First-principles data

HSE06 (partly with r2SCAN force constants) + T-matrix and Boltzmann transport run on zinc-blende boron nitride, P substituting for B, charge +2, no free-carrier scattering, 1e20 defects/cm³ (remark: the same calculation in r2SCAN missed its lab check on dopants that give free carriers; the defect's scattering is probably a little low) finished: reduction of the lattice thermal conductivity at 300 K = 40 %, added thermal resistivity at 300 K = 0.73 m K/kW
PBEsol (partly with r2SCAN force constants) + T-matrix and Boltzmann transport run on germanium, Li substitutional, charge -1, 2 unpaired electrons, no free-carrier scattering, 1e20 defects/cm³ (remark: the same calculation in r2SCAN missed its lab check on dopants that give free carriers; leaves out scattering by the defect's spin or reorientation; rough, as its electronic state depends on the k-points; the host's gap nearly or wholly closes in this functional; rough, as an atom is too loosely held to be harmonic) finished: reduction of the lattice thermal conductivity at 300 K = 62 %, added thermal resistivity at 300 K = 33 m K/kW
HSE06 (partly with r2SCAN force constants) + T-matrix and Boltzmann transport run on 4H-carborundum, Rh substituting for C, 4H polytype, quasi-cubic (k) C site, charge +1, no free-carrier scattering, 1e20 defects/cm³, averaged over directions (remark: the same calculation in r2SCAN missed its lab check on dopants that give free carriers; the defect's scattering is probably a little low; from a small supercell, whose images affect the defect strongly) finished: reduction of the lattice thermal conductivity at 300 K = 69 %, added thermal resistivity at 300 K = 4.8 m K/kW
PBEsol (partly with r2SCAN force constants) + T-matrix and Boltzmann transport run on wurtzite AlN (P63mc), Co on Al's site, charge -1, 3 unpaired electrons, no free-carrier scattering, 1e20 defects/cm³, averaged over directions (remark: the same calculation in r2SCAN missed its lab check on dopants that give free carriers; the defect's scattering is probably a little low; leaves out scattering by the defect's spin or reorientation) finished: reduction of the lattice thermal conductivity at 300 K = 52 %, added thermal resistivity at 300 K = 3.5 m K/kW
r2SCAN + T-matrix and Boltzmann transport run on beta-Si3N4 (P63/m), Y on Si's site, charge -1, no free-carrier scattering, 1e20 defects/cm³, averaged over directions (remark: this method missed its lab check on dopants that give free carriers; the defect's scattering is probably a little low; this method makes the pure crystal's conductivity far too high; a defect's relative effect may be much too large) finished: reduction of the lattice thermal conductivity at 300 K = 73 %
HSE06 (partly with r2SCAN force constants) + T-matrix and Boltzmann transport run on corundum (aluminium oxide), F substituting for O, charge -1, F relaxed off the site, like an interstitial beside a vacancy, no free-carrier scattering, 1e20 defects/cm³, averaged over directions (remark: the same calculation in r2SCAN missed its lab check on dopants that give free carriers; the defect's scattering is probably a little low) finished: reduction of the lattice thermal conductivity at 300 K = 33 %, added thermal resistivity at 300 K = 13 m K/kW
r2SCAN + T-matrix and Boltzmann transport run on elemental silicon, Mo interstitial, neutral, 1e20 defects/cm³ (remark: this method missed its lab check) finished: reduction of the lattice thermal conductivity at 300 K = 58 %, added thermal resistivity at 300 K = 8.5 m K/kW
HSE06 (partly with r2SCAN force constants) + T-matrix and Boltzmann transport run on zinc(II) oxide, Li substituting for Zn, charge -1, no free-carrier scattering, 1e20 defects/cm³, averaged over directions (remark: the same calculation in r2SCAN missed its lab check on dopants that give free carriers; the defect's scattering is probably a little low) finished: reduction of the lattice thermal conductivity at 300 K = 18 %, added thermal resistivity at 300 K = 4.1 m K/kW
PBEsol (partly with r2SCAN force constants) + T-matrix and Boltzmann transport run on α-beryllia, N substituting for O, neutral, 1 unpaired electron, 1e20 defects/cm³, averaged over directions (remark: the same calculation in r2SCAN missed its lab check; leaves out scattering by the defect's spin or reorientation) finished: reduction of the lattice thermal conductivity at 300 K = 49 %, added thermal resistivity at 300 K = 2.6 m K/kW
PBEsol (partly with r2SCAN force constants) + T-matrix and Boltzmann transport run on carbon (Fd-3m, No. 227), Mg substitutional, charge +1, 3 unpaired electrons, no free-carrier scattering, 1e20 defects/cm³ (remark: the same calculation in r2SCAN missed its lab check on dopants that give free carriers; leaves out scattering by the defect's spin or reorientation; from a small supercell, whose images affect the defect strongly) finished: reduction of the lattice thermal conductivity at 300 K = 73 %, added thermal resistivity at 300 K = 1.2 m K/kW
HSE06 (partly with r2SCAN force constants) + T-matrix and Boltzmann transport run on zinc-blende GeSi (F-43m), interstitial Fe, ordered model, neutral, 2 unpaired electrons, 1e20 defects/cm³ (remark: the same calculation in r2SCAN missed its lab check; leaves out scattering by the defect's spin or reorientation; from a small supercell, whose images affect the defect strongly; the real, disordered material conducts heat much less well) finished: reduction of the lattice thermal conductivity at 300 K = 44 %, added thermal resistivity at 300 K = 5.9 m K/kW
r2SCAN + T-matrix and Boltzmann transport run on m-zirconium oxide, Sn substituting for Zr, neutral, 1e20 defects/cm³, averaged over directions (remark: this method missed its lab check; the host's anharmonic force constants fit less well than usual) finished: reduction of the lattice thermal conductivity at 300 K = 8.6 %, added thermal resistivity at 300 K = 8.7 m K/kW
HSE06 (partly with r2SCAN force constants) + T-matrix and Boltzmann transport run on gallium(III) arsenide, W substituting for Ga, charge +1, 2 unpaired electrons, no free-carrier scattering, 1e20 defects/cm³ (remark: the same calculation in r2SCAN missed its lab check on dopants that give free carriers; the defect's scattering is probably a little low; leaves out scattering by the defect's spin or reorientation) finished: reduction of the lattice thermal conductivity at 300 K = 42 %, added thermal resistivity at 300 K = 16 m K/kW
r2SCAN + T-matrix and Boltzmann transport run on alpha-Ga2O3 (R-3c), interstitial Li, charge +1, no free-carrier scattering, 1e20 defects/cm³, averaged over directions (remark: this method missed its lab check on dopants that give free carriers; the defect's scattering is probably a little low) finished: reduction of the lattice thermal conductivity at 300 K = 6.1 %, added thermal resistivity at 300 K = 4.0 m K/kW
HSE06 (partly with r2SCAN force constants) + T-matrix and Boltzmann transport run on IGZO (R3m, No. 160), N substituting for O, ordered model, (3 Ga + 1 Zn)-coordinated O site, neutral, 1 unpaired electron, 1e20 defects/cm³, averaged over directions (remark: the same calculation in r2SCAN missed its lab check; leaves out scattering by the defect's spin or reorientation; the real, disordered material conducts heat much less well; probably a little high, from the phonon mesh) finished: reduction of the lattice thermal conductivity at 300 K = 1.6 %, added thermal resistivity at 300 K = 0.65 m K/kW
r2SCAN + T-matrix and Boltzmann transport run on indium(III) phosphide, Ge substituting for In, charge +1, no free-carrier scattering, 1e20 defects/cm³ (remark: this method missed its lab check on dopants that give free carriers; the defect's scattering is probably a little low) finished: reduction of the lattice thermal conductivity at 300 K = 43 %, added thermal resistivity at 300 K = 12 m K/kW
PBEsol (partly with r2SCAN force constants) + T-matrix and Boltzmann transport run on indium(III) arsenide, Li substituting for In, charge -2, no free-carrier scattering, 1e20 defects/cm³ (remark: the same calculation in r2SCAN missed its lab check on dopants that give free carriers; the defect's scattering is probably a little low; the change in the bonds probably reaches beyond the atoms calculated; the host's gap nearly or wholly closes in this functional) finished: reduction of the lattice thermal conductivity at 300 K = 50 %, added thermal resistivity at 300 K = 49 m K/kW
HSE06 (partly with r2SCAN force constants) + T-matrix and Boltzmann transport run on wurtzite GaN (P63mc), Pt on Ga's site, neutral, 3 unpaired electrons, 1e20 defects/cm³, averaged over directions (remark: the same calculation in r2SCAN missed its lab check; leaves out scattering by the defect's spin or reorientation) finished: reduction of the lattice thermal conductivity at 300 K = 60 %, added thermal resistivity at 300 K = 6.2 m K/kW
PBEsol (partly with r2SCAN force constants) + T-matrix and Boltzmann transport run on aluminium antimonide, O substituting for Sb, charge -1, O relaxed off the site, no free-carrier scattering, 1e20 defects/cm³ (remark: the same calculation in r2SCAN missed its lab check on dopants that give free carriers; the defect's scattering is probably a little low) finished: reduction of the lattice thermal conductivity at 300 K = 72 %, added thermal resistivity at 300 K = 62 m K/kW
r2SCAN + T-matrix and Boltzmann transport run on monoclinic hafnium dioxide (P2₁/c, No. 14), O vacancy, threefold O site, neutral, 1e20 defects/cm³, averaged over directions (remark: this method missed its lab check; the host's anharmonic force constants fit less well than usual; a lower structure may have been missed; this charge state may not be the stable one) finished: reduction of the lattice thermal conductivity at 300 K = 12 %, added thermal resistivity at 300 K = 10 m K/kW
r2SCAN + T-matrix and Boltzmann transport run on magnesia, Co substituting for Mg, charge +1, no free-carrier scattering, 1e20 defects/cm³ (remark: this method missed its lab check on dopants that give free carriers; the defect's scattering is probably a little low) finished: reduction of the lattice thermal conductivity at 300 K = 12 %, added thermal resistivity at 300 K = 2.6 m K/kW
HSE06 (partly with r2SCAN force constants) + T-matrix and Boltzmann transport run on gallium(III) antimonide, C substituting for Ga, charge +1, no free-carrier scattering, 1e20 defects/cm³ (remark: the same calculation in r2SCAN missed its lab check on dopants that give free carriers; the defect's scattering is probably a little low) finished: reduction of the lattice thermal conductivity at 300 K = 30 %, added thermal resistivity at 300 K = 10 m K/kW
r2SCAN + T-matrix and Boltzmann transport run on gallium(III) phosphide, Hf substituting for Ga, charge +1, no free-carrier scattering, 1e20 defects/cm³ (remark: this method missed its lab check on dopants that give free carriers; the defect's scattering is probably a little low) finished: reduction of the lattice thermal conductivity at 300 K = 70 %, added thermal resistivity at 300 K = 22 m K/kW
PBEsol (partly with r2SCAN force constants) + T-matrix and Boltzmann transport run on bixbyite indium sesquioxide, Ga substituting for In, S6-symmetric In site, charge +2, no free-carrier scattering, 1e20 defects/cm³ (remark: the same calculation in r2SCAN missed its lab check on dopants that give free carriers; the defect's scattering is probably a little low; rough, as an atom is too loosely held to be harmonic) finished: reduction of the lattice thermal conductivity at 300 K = 31 %, added thermal resistivity at 300 K = 35 m K/kW
r2SCAN + T-matrix and Boltzmann transport run on aluminium arsenide, F substituting for As, charge +2, F relaxed off the site, no free-carrier scattering, 1e20 defects/cm³ (remark: this method missed its lab check on dopants that give free carriers; the defect's scattering is probably a little low) finished: reduction of the lattice thermal conductivity at 300 K = 74 %, added thermal resistivity at 300 K = 28 m K/kW